Within CCSD(T)//PBE0-D3(BJ), the gas-phase reaction Ti(tBu)(NMe2)3 → Ti(NMe2)3 + tBu is found to have a bond dissociation enthalpy at 298 K of 246.1 kJ/mol.
the gas-phase ion-pair formation e⁻ + Ti(OtBu) → Ti⁺ + OtBu⁻ + e⁻ was studied in r2SCAN-D4//ωB97X-D3(BJ) (remark: not checked against measurements; a ground state's spin is unsure), where its thermodynamic threshold (T = 0 K) equals 8.79 eV.
Within r2SCAN+rVV10, S/Mo(110) with 10.7 S atoms nm⁻² adsorbed on the originally clean surface (0.84 nm² cell) is found to have a mean net atomic charge (Bader) of added S with 3 Mo neighbours of -0.66 e and a mean S-Mo bond length for added S bonded to 3 Mo of 2.378 Å.
Within r2SCAN+rVV10//rev-vdW-DF2, atomic Cl adsorbed on Al/Rh-terminated RhAl(110) (remark: the same calculation in rev-vdW-DF2 missed its lab check on binding energies) is found to have a Gibbs adsorption energy within the harmonic approximation at 200 °C and 10 Pa of -2.70 eV, a Gibbs adsorption energy within the harmonic approximation at 300 °C and 10 Pa of -2.50 eV and a Gibbs adsorption energy within the harmonic approximation at 400 °C and 10 Pa of -2.29 eV.
Within ωB97M-V/SMD//B3LYP-D4 with 12 explicit outer waters, the aqueous equilibrium [Al(H2O)6]³⁺ + C6H4NO2⁻ ⇌ [Al(C6H4NO2)(H2O)4]²⁺ + 2 H2O (ligand, in any protonation state: picolinate) (remark: this method missed its lab check; the method's mean absolute error on like measurements is 1.8 log units) is found to have a log10 of the complex formation constant at 25 °C of 6.6 and a standard free energy of reaction (ΔG°_r, 25 °C) of -37.8 kJ/mol.
Within HSE06 (relaxed in HSE06), substitutional N at the O site in amorphous Ga2O3 (at an O site originally bonded to Ga at 1.81 Å, Ga at 1.89 Å, Ga at 1.90 Å) (remark: a learned potential made the glass; not checked against measurements, and a related check on crystals missed; one site in one model) is found to have a (1+/0) donor level below the conduction band of 1.36 eV, a (0/1-) acceptor level below the conduction band of 1.41 eV, a (1+/1-) transition level above the valence band of 2.31 eV, a (1+/0) donor level above the valence band of 2.33 eV and a (0/1-) acceptor level above the valence band of 2.29 eV.
Within optB88-vdW//rev-vdW-DF2, HF* → F* + H* on Si-terminated Mo3Si(110) (remark: not checked against measurements) is found to have a ΔE_r (each adsorbed species calculated separately) of -1.06 eV.
Within transition-state theory on HSE06-D3(BJ)//r2SCAN+rVV10, tetrakis(dimethylamido)hafnium adsorbed on a full inhibitor layer of acetic acid (bound by AcOH + OH* → C2H3O2* + H2O; 6.7 per nm²) on amorphous HfO2 with 6.7 OH/nm² (1.19 nm² cell, gas at 10 Pa) (remark: not checked against measurements; one patch of a glass that a learned potential made; with estimated vibrations) is found to have a log10 of the equilibrium fractional coverage of the molecular (non-dissociated) precursor state at 250 °C, ignoring its reactions of -12.8.
gaseous Ti(iPr)(NMe2)3 was studied in PBE0-D3(BJ), where its dipole moment equals 1.36 D, its ε_HOMO equals -5.88 eV, its calculated frontier orbital energy gap equals 5.43 eV, its zero-point vibrational energy (ZPVE) equals 885.5 kJ/mol, its standard absolute molar entropy, 298 K equals 610 J/(mol K) and its strongest infrared absorption peak, harmonic wavenumber equals 2972 cm^-1.
Mg on a lattice site in diamond cubic silicon (in its lowest form at each charge) was studied in DD-r2SCAN, where its (0/1-) acceptor level above the valence band equals 0.46 eV, its pressure coefficient of the energy separation from the VBM up to the (0/-1) level equals -3 meV/GPa and its ∂(E_CBM − ε(0/-1))/∂P equals -14 meV/GPa.
gaseous GaH(AsH3) (name: (arsine)hydridogallium) was studied in ωB97M-V//ωB97X-D3(BJ), where its contribution of gallium 4p atomic orbitals to the molecular orbital that loses an electron on vertical ionization equals 36 %, its contribution of hydrogen 1s atomic orbitals to the molecular orbital that loses an electron on vertical ionization equals 31 %, its contribution of gallium 4s atomic orbitals to the molecular orbital that loses an electron on vertical ionization equals 28 %, its hole-orbital weight outside the occupied free-atom shells (vertical ionization) equals 4 % and its RMS radius of the vertically ionized orbital equals 1.8 Å.
Within HSE06, wurtzite GaN with hafnium substituted on 6.25% of cation sites and a compensating cation-vacancy concentration of 2.08% of cation sites (stress-free, one quasi-random Ga44Hf3N48 cell, single domain) (remark: not checked against measurements) is found to have a second-order elastic constant C11 of 334 GPa, a second-order elastic constant C12 of 131 GPa, a second-order elastic constant C13 of 99 GPa, a second-order elastic constant C33 of 350 GPa and a second-order elastic constant C44 of 91 GPa.
a single oxygen vacancy with 2 extra H near the amorphous SiO2/amorphous InGaZnO4 heterointerface (model 2) (0.4 Å into the amorphous SiO2 from interface 1) was studied in HSE06 (remark: one site in one model), where its net spin magnetic moment in charge state 0 equals 0.00 Bohr magnetons.
a slab model of the monoclinic Hf0.5Zr0.5O2 (-111) surface (P21/c, free-standing, 10 cation layers) (Hf and Zr in alternate planes, bare) was studied in r2SCAN+rVV10 (remark: the same calculation in HSE06 missed its lab check; the k-mesh can miss a band edge), where its ionisation potential from the bulk valence band maximum at the higher-vacuum-level face equals 7.25 eV and its ionization energy from the bulk VBM at the surface with the lower vacuum level equals 7.20 eV.
An O atom (bonded to 2 Ga; to 3 Ga without the defect; 2.01 Å from the defect) at an O vacancy (charge +2; the missing O was bonded to 4 Ga; nearest metals Ga at 2.2 Å, Ga at 2.2 Å, Ga at 2.5 Å, Ga at 2.7 Å and Ga at 3.5 Å) in amorphous indium gallium oxide with an atomic In:Ga ratio of 1:5 was studied in HSE06 on r2SCAN geometries (remark: such values missed their lab check; a learned potential made the glass), where its ¹⁷O quadrupolar coupling constant C_Q equals 5.75 MHz.
The reaction Zr-O + H2O → Zr-OH + H-O of one molecule with one Zr-O bond in amorphous ZrO2 network (mean over 3 typical bonds) was studied in rev-vdW-DF2 on r2SCAN+rVV10 geometries (remark: barely checked against measurements; a learned potential made the glass; probably about 0.2 eV too low, to judge by coupled cluster on molecules; the search is unsure in glasses with a metal; at some sites the attacked bond doesn't fully break), where its E(TS) − E(free molecule) − E(empty glass) equals 1.72 eV.